Computed values

With B2GP-PLYP-D3(BJ)//ωB97X-D3(BJ), we obtain for the appearance of F⁺ from gaseous ZrF3Cl under electron impact (co-products: ZrF2Cl + 2 e⁻) (remark: not checked against measurements) a thermochemical threshold at 0 K of 24.00 eV.
Calculations on the appearance of O⁺ from gaseous IrOI2 under electron impact (co-products: IrI2 + 2 e⁻) with r2SCAN-D4//ωB97X-D3(BJ) (remark: not checked against measurements) yield a thermochemical threshold at 0 K of 18.45 eV.
Calculations on the gas-phase dissociative ionization e⁻ + FeCp2 → FeCp + Cp⁺ + 2 e⁻ with r2SCAN-D4//ωB97X-D3(BJ) (remark: not checked against measurements; a ground state's spin is unsure) yield a thermochemical threshold at 0 K of 12.76 eV.
Calculations on the gas-phase dissociative ionization e⁻ + ZnCl(Me-amd) → Zn(Me-amd) + Cl⁺ + 2 e⁻ (Me-amd: N,N'-dimethylacetamidinato) with r2SCAN-D4//ωB97X-D3(BJ) (remark: not checked against measurements) yield a thermochemical threshold at 0 K of 17.65 eV.
With ωB97M-V//ωB97X-D3(BJ), we obtain for the gas-phase dissociative electron attachment e⁻ + AsH2(OEt) → AsH2⁻ + OEt (remark: not checked against measurements; a structure keeps a stray imaginary mode) a thermochemical threshold at 0 K of 1.58 eV.
With B2GP-PLYP-D3(BJ)//ωB97X-D3(BJ), we obtain for dissociative electron attachment to gas-phase SiHF2I yielding SiHF2⁻ + I (remark: not checked against measurements) a thermochemical threshold at 0 K of 1.71 eV.
With ωB97M-V//ωB97X-D3(BJ), we obtain for the gas-phase ion-pair formation e⁻ + InCl(NMe2)2 → InCl(NMe2)⁺ (as loosely held pieces) + NMe2⁻ + e⁻ (remark: not checked against measurements) a thermochemical threshold at 0 K of 7.06 eV.
Calculations on the gas-phase dissociative electron attachment e⁻ + TiCl(OH)2 → TiCl(OH) + OH⁻ with ωB97M-V//ωB97X-D3(BJ) (remark: not checked against measurements) yield a thermochemical threshold at 0 K of 3.28 eV.
With r2SCAN-D4//ωB97X-D3(BJ), we obtain for dissociative electron capture by gaseous ZrHCl2 to give ZrCl2 + H⁻ (remark: not checked against measurements) a thermochemical threshold at 0 K of 2.32 eV.
Calculations on the gas-phase electron–VBr4 collision process yielding the VBr3⁺ fragment ion, a neutral Br atom and 2 free electrons with r2SCAN-D4//ωB97X-D3(BJ) (remark: not checked against measurements) yield a thermochemical threshold at 0 K of 11.39 eV.
Calculations on the gas-phase ion-pair formation e⁻ + AlH2(NHMe) → AlH(NHMe)⁺ + H⁻ + e⁻ with ωB97M-V//ωB97X-D3(BJ) (remark: not checked against measurements) yield a thermochemical threshold at 0 K of 9.57 eV.
With ωB97M-V//ωB97X-D3(BJ), we obtain for the gas-phase dissociative electron attachment e⁻ + Htriaz → (CH3)2CHNHNNC(CH3)2⁻ + H (parent molecule: 1,3-diisopropyltriazene) (remark: not checked against measurements) a thermochemical threshold at 0 K of 2.71 eV.
Calculations on the gas-phase dissociative ionization e⁻ + BuPO3H2 → CH3CH2CH2CH2PO2OH + H⁺ + 2 e⁻ (parent molecule: butylphosphonic acid) with CCSD(T)//ωB97X-D3(BJ) (remark: not checked against measurements) yield a thermochemical threshold at 0 K of 18.51 eV.
With CCSD(T)//ωB97X-D3(BJ), we obtain for the gas-phase electron–LaFCl2 collision process yielding the LaCl2⁺ fragment ion, a neutral F atom and 2 free electrons (remark: not checked against measurements) a thermochemical threshold at 0 K of 12.74 eV.
Calculations on electron-attachment-induced OH loss from gas-phase Pb(OH)2 giving Pb(OH)⁻ with ωB97M-V//ωB97X-D3(BJ) (remark: not checked against measurements) yield a thermochemical threshold at 0 K of 2.64 eV.
Calculations on the gas-phase dissociative ionization e⁻ + Y(SH)3 → Y(SH)2⁺ + SH + 2 e⁻ with CCSD(T)//ωB97X-D3(BJ) (remark: not checked against measurements) yield a thermochemical threshold at 0 K of 10.37 eV.
With PBE0-D3(BJ)//ωB97X-D3(BJ), we obtain for the gas-phase dissociative electron attachment e⁻ + InCl2(NMe2) → InCl(NMe2) + Cl⁻ (remark: not checked against measurements) a thermochemical threshold at 0 K of 0.08 eV.
Calculations on the gas-phase dissociative ionization e⁻ + RhH2F → RhHF + H⁺ + 2 e⁻ with r2SCAN-D4//ωB97X-D3(BJ) (remark: not checked against measurements; a species has a lower, rearranged form) yield a thermochemical threshold at 0 K of 16.46 eV.
With B2GP-PLYP-D3(BJ)//ωB97X-D3(BJ), we obtain for the gas-phase electron–MoCl3I collision process yielding the MoCl2I⁺ fragment ion, a neutral Cl atom and 2 free electrons (remark: not checked against measurements) a thermochemical threshold at 0 K of 12.07 eV.
Calculations on the gas-phase dissociative ionization e⁻ + HfCpF → HfCp⁺ + F + 2 e⁻ with B2GP-PLYP-D3(BJ)//ωB97X-D3(BJ) (remark: not checked against measurements; a ground state's spin is unsure) yield a thermochemical threshold at 0 K of 12.89 eV.
With PBE0-D3(BJ)//ωB97X-D3(BJ), we obtain for the gas-phase dissociative electron attachment e⁻ + Ir(MeCp)(cod) → Ir(MeCp)⁻ + cod (cod: 1,5-cyclooctadiene) (remark: not checked against measurements) a thermochemical threshold at 0 K of 4.29 eV.
With CCSD(T)//ωB97X-D3(BJ), we obtain for the gas-phase dissociative electron attachment e⁻ + PH2(OtBu) → PH2 + OtBu⁻ (remark: not checked against measurements) a thermochemical threshold at 0 K of 1.50 eV.
With CCSD(T)//ωB97X-D3(BJ), we obtain for the ionizing electron–Ag(CO) collision yielding CO⁺ + Ag + 2e in the gas phase (remark: not checked against measurements) a thermochemical threshold at 0 K of 14.01 eV.
With B2GP-PLYP-D3(BJ)//ωB97X-D3(BJ), we obtain for the gas-phase dissociative electron attachment e⁻ + ZrF4(OMe2) → ZrF4⁻ + Me2O (remark: not checked against measurements) a thermochemical threshold at 0 K of 0.38 eV.
Calculations on the gas-phase dissociative electron attachment e⁻ + iPrCpH → C8H11 (SMILES C[C](C)C1=CC=CC1) + H⁻ (parent molecule: 1-isopropylcyclopentadiene) with B2GP-PLYP-D3(BJ)//ωB97X-D3(BJ) (remark: not checked against measurements; spin-contaminated) yield a thermochemical threshold at 0 K of 2.74 eV.
With B2GP-PLYP-D3(BJ)//ωB97X-D3(BJ), we obtain for the appearance of I⁺ from gaseous RhI(CO)3 under electron impact (co-products: Rh(CO)3 + 2 e⁻) (remark: not checked against measurements; includes a large, rough spin-orbit shift) a thermochemical threshold at 0 K of 13.02 eV.
With ωB97M-V//ωB97X-D3(BJ), we obtain for the gas-phase electron–IrOF2 collision process yielding the IrF2⁺ fragment ion, a neutral O atom and 2 free electrons (remark: not checked against measurements) a thermochemical threshold at 0 K of 14.55 eV.
Calculations on the gas-phase dissociative ionization e⁻ + Ge(NMe2)3 → Ge(NMe2)2⁺ + NMe2 + 2 e⁻ with ωB97M-V//ωB97X-D3(BJ) (remark: not checked against measurements) yield a thermochemical threshold at 0 K of 8.34 eV.
Calculations on the gas-phase dissociative ionization e⁻ + Hf(tBu)Cl3 → HfCl3 + tBu⁺ + 2 e⁻ with r2SCAN-D4//ωB97X-D3(BJ) (remark: not checked against measurements) yield a thermochemical threshold at 0 K of 9.51 eV.
With PBE0-D3(BJ)//ωB97X-D3(BJ), we obtain for the gas-phase dissociative ionization e⁻ + AlH2(NHMe) → AlH(NHMe)⁺ + H + 2 e⁻ (remark: not checked against measurements) a thermochemical threshold at 0 K of 10.28 eV.
With B2GP-PLYP-D3(BJ)//ωB97X-D3(BJ), we obtain for the gas-phase ion-pair formation e⁻ + WO(OH)2 → W(OH)2⁺ + O⁻ + e⁻ (remark: not checked against measurements) a thermochemical threshold at 0 K of 13.35 eV.
With r2SCAN-D4//ωB97X-D3(BJ), we obtain for the gas-phase dissociative electron attachment e⁻ + SnMe3(GeH3) → SnMe3⁻ + GeH3 (remark: not checked against measurements) a thermochemical threshold at 0 K of 1.13 eV.